DFT results

monoclinic IGZO [P2/m, no. 10], Ga-site Al complexed with O-site N, with its cations ordered, in its lowest form at each charge | DFT-HSE06 (remark: the pair may not be bound; its two charges lie on unlike sites or axes; not checked against measurements) | ε(2+/0) − E_v: 1.14 eV | rate of change with pressure of E_T − E_V for the (+2/0) level: -37 meV/GPa | d[E_C − ε(+2/0)]/dP: 60 meV/GPa
tetragonal P42/nmc HfO2 with Sc and Nb substituting 3.12% and 3.12% of the cations, respectively, stress-free, one quasi-random Hf30ScNbO64 cell | DFT (LDA) (remark: the same calculation in r2SCAN+rVV10 missed its lab check) | ΔE vs. Pca2_1: 64.4 meV per formula unit
the reaction MoO2Br2* + B* → MoO2Br* + BBr* on Mo(321) | rev-vdW-DF2 (remark: this method missed its lab check; the saddle has no imaginary mode on a rigid slab; close to its periodic image, so may depend on the cell's size; the barrier may be too low, as DFT didn't follow the whole path) | barrier height from the separately adsorbed reactants: 1.43 eV
(0001) surface of β-Si3N4 bearing 6.0 Si-H bonds and 6.0 NH groups per square nanometer, reaction N-H* + SiMe3(NMe2) → N-SiMe3* + HNMe2 (SiMe3(NMe2) = (dimethylamino)trimethylsilane), 1.50 nm² cell | rev-vdW-DF2//r²SCAN+rVV10 (remark: not checked against measurements) | ΔE_r for forming the adsorbed products from the non-interacting reactants: 0.02 eV | reaction energy including product desorption, relative to the separated reactants: 0.33 eV | energy required to desorb the gaseous product: 0.32 eV
polar orthorhombic (Pca21) Hf0.5Zr0.5O2 with Y on 12.5% of the cation sites, Ge on 6.25% of the cation sites and compensating vacancies on 3.12% of the O sites, stress-free, one quasi-random Hf13Zr13Y4Ge2O62 cell | DFT-r2SCAN (remark: not checked against measurements) | Hill bulk modulus, B_H: 184 GPa | Hill-averaged shear modulus: 86 GPa
W_Ti at the 180° domain wall parallel to (100) in the tetragonal phase of BaTiO3, with a and b clamped to SrTiO3, charge +2, defect at (0.5, 0.5, 0.5) of the non-polar parent's cell, one defect per 65 Å² of wall, wall moving held flat | r²SCAN on r²SCAN+rVV10 geometries (remark: not checked against measurements; uncorrected for its images' field, which can attract the wall) | E_a for the wall step through the defect, easier direction: 0.260 eV | ΔE‡ of the domain-wall step through the defect, harder direction: 0.260 eV | overall DW propagation barrier across the defect site (easier direction): 0.314 eV | maximum cumulative energy rise as the domain wall passes the defect, harder direction: 0.314 eV
cubic ruthenium aluminide [Pm-3m, no. 221], freestanding (111) thin film (t = 1.12 nm), 13 atomic layers, both faces Al-terminated, with 6.5 N atoms/nm² adsorbed in an ordered layer on the top face, 300 K, current along [10-1] | PBEsol on rescaled r²SCAN geometries (remark: not checked against measurements) | ballistic-limit G/W: 8.94 G₀/nm | area-specific ballistic conductance G_bal/A: 0.620 ×10¹⁵ S/m² | ballistic conductance per unit area relative to bulk: 0.452 | σ/σ_bulk in the constant relaxation time approximation with τ = τ_bulk: 0.190 | G_bal/G_bal,clean along the same crystal direction: 0.824
the gas-phase ion-pair formation e⁻ + GaMe(iBu) → Ga(iBu)⁺ + CH3⁻ + e⁻ | ωB97M-V//ωB97X-D3(BJ) (remark: not checked against measurements) | thermochemical reaction threshold ΔE(0 K): 8.58 eV